Computed values

compound, space group, system, functional, result
RuAl2, Cmcm, -, PET-OMat-S (machine-learned potential), mean atomic volume 14.0 Å^3/atom
V5Al2C3, R-3m, -, r²SCAN, mean atomic volume 11.3 Å^3/atom
Hg5ZnSe5Te, P3, +2% (0001) biaxial strain, r²SCAN, perpendicular strain ε_⊥ along the (0001) normal -1.565 %
BaPb4S5, Immm, -, WC, computed band gap 1.00 eV
MgRuCo2C, P4/mmm, -, r²SCAN, mean atomic volume 11.6 Å^3/atom
CaCoAuSi2, I-4m2, -, HSE06, D(E) averaged from about 0.2 eV below to about 0.2 eV above E_F 0.277 states/eV per atom; spin polarisation in the vicinity of the Fermi level -10.66 %; shear modulus (VRH average) 59.54 GPa; modulus of elasticity (Hill average) 148.1 GPa; C11 178.4 GPa; C12 28.32 GPa
Ag5Cu3, P2/m, -, MACE-MPA-0 (machine-learned potential), K_0 93 GPa
Sc3Sn, Pm-3m, -, vdW-DF2, D(E) averaged from about 0.2 eV below to about 0.2 eV above E_F 2.121 states/eV per atom; mean Fermi speed 1.702 10⁵ m/s; shear modulus (VRH average) 25.20 GPa; modulus of elasticity (Hill average) 66.40 GPa; C11 86.40 GPa; C12 47.69 GPa
AgPtB, P-3m1, "ε = -3% along [11-20], all other strain components zero", PET-OMAD-S (machine-learned potential), "E_strained − E_unstrained 7.451 meV atom⁻¹; uniaxial stress (+ tensile, − compressive) -6.391 GPa"
Ba2Zn7Al, P-4m2, -, PET-OMat-S (machine-learned potential), mean atomic volume 22.8 Å^3/atom
C6H6IAs, P2_1/m, -, HSE06+D3, average of the 2 shortest interatomic distances from the As site 1.844 Å
HfClI3, P6_3mc, same cell size and shape as TiClI3, HSE06+D3, computed minimum direct band gap 3.961 eV